Computed values

crystal & symmetry & method & result \\
\hline
C9H13ClNO2P & P-1 & r2SCAN+rVV10 & conduction-band density-of-states effective mass 14 m0; NC (300 K) 1.3e+21 cm⁻³; CB1–CB2 separation 0.16 eV; hole effective mass 11 m0; density-of-states mass md* for holes 9.4 m0; effective density of states for holes at T = 300 K 7.2e+20 cm⁻³ \\
SrZnBiH & P3m1 & r2SCAN meta-GGA & conduction-band density-of-states effective mass 0.097 m0; NC (300 K) 7.5e+17 cm⁻³; CB1–CB2 separation 1.30 eV; hole effective mass 0.23 m0; density-of-states mass md* for holes 0.49 m0; effective density of states for holes at T = 300 K 8.6e+18 cm⁻³ \\
Rb2KAgCl4 & Cmcm & r2SCAN+rVV10 & conduction-band density-of-states effective mass 0.53 m0; NC (300 K) 9.8e+18 cm⁻³; CB1–CB2 separation 0.25 eV; hole effective mass 7.4 m0; density-of-states mass md* for holes 8.7 m0; effective density of states for holes at T = 300 K 6.5e+20 cm⁻³ \\
RbBa(BF4)F2 & P1 & r2SCAN meta-GGA & conduction-band density-of-states effective mass 0.61 m0; NC (300 K) 1.2e+19 cm⁻³; CB1–CB2 separation 1.58 eV; hole effective mass 8.1 m0; density-of-states mass md* for holes 10 m0; effective density of states for holes at T = 300 K 8.2e+20 cm⁻³ \\
Rb3TbAc2Se6 & C2/m & r2SCAN+rVV10 & conduction-band density-of-states effective mass 1.1 m0; NC (300 K) 3.1e+19 cm⁻³; CB1–CB2 separation 0.31 eV; hole effective mass 1.2 m0; density-of-states mass md* for holes 2.0 m0; effective density of states for holes at T = 300 K 7.2e+19 cm⁻³ \\
Cs2RbUSe4 & P2/m & r2SCAN+rVV10 & conduction-band density-of-states effective mass 10 m0; NC (300 K) 8.3e+20 cm⁻³; CB1–CB2 separation within the CBM spin channel 0.00 eV; hole effective mass 1.1 m0; density-of-states mass md* for holes 1.1 m0; effective density of states for holes at T = 300 K 2.8e+19 cm⁻³ \\
ordered Cs0.5Na0.5RuO4 & C2/m & r2SCAN meta-GGA & conduction-band density-of-states effective mass 8.7 m0; NC (300 K) 6.4e+20 cm⁻³; CB1–CB2 separation within the CBM spin channel 0.03 eV; hole effective mass 26 m0; density-of-states mass md* for holes 11 m0; effective density of states for holes at T = 300 K 9.2e+20 cm⁻³ \\
Al2AmCmO6 & Imm2 & r2SCAN meta-GGA & conduction-band density-of-states effective mass 2.5 m0; NC (300 K) 9.9e+19 cm⁻³; CB1–CB2 separation within the CBM spin channel 2.55 eV; separation between the spin-up and spin-down conduction band minima 2.68 eV; hole effective mass 2.7 m0; density-of-states mass md* for holes 2.4 m0 \\